Simulation summary

PET-OMat-S (machine-learned potential) predicts that Zr2TiCo6Ge3 (Immm) has a shear sound speed (polycrystalline) of 2.547 km s⁻¹ and a θD^el of 358.7 K.